Ir2KO4 [R-3m]
functional: r2SCAN
shear modulus μ: 37 GPa
Young's modulus: 98 GPa

ReOsB3 [Pnnm]
functional: r2SCAN
shear modulus μ: 262 GPa
Young's modulus: 632 GPa

AsPd4S7 [P21]
functional: r2SCAN
shear modulus μ: 32 GPa
Young's modulus: 80 GPa

HfSbN [R-3m]
functional: r2SCAN
shear modulus μ: 14 GPa
Young's modulus: 38 GPa

LuY3Ti4O14 [R-3m]
functional: r2SCAN
shear modulus μ: 111 GPa
Young's modulus: 282 GPa

Lu2Sc4ReN8 [C2/m]
functional: r2SCAN
shear modulus μ: 140 GPa
Young's modulus: 337 GPa

pyrite-type N2Si
functional: r2SCAN+rVV10
shear modulus μ: 372 GPa
Young's modulus: 827 GPa

alpha-CdP2
functional: r2SCAN+rVV10
shear modulus μ: 30 GPa
Young's modulus: 77 GPa

ordered K0.25Na0.75GaTe2 [P21]
functional: r2SCAN
shear modulus μ: 9 GPa
Young's modulus: 23 GPa

BiLuNa2Te4 [Imma]
functional: r2SCAN+rVV10
shear modulus μ: 22 GPa
Young's modulus: 55 GPa

ZrFeSi [Pnma]
functional: r2SCAN
shear modulus μ: 97 GPa
Young's modulus: 240 GPa

S6SbSc3 [C2/m]
functional: r2SCAN
shear modulus μ: 38 GPa
Young's modulus: 93 GPa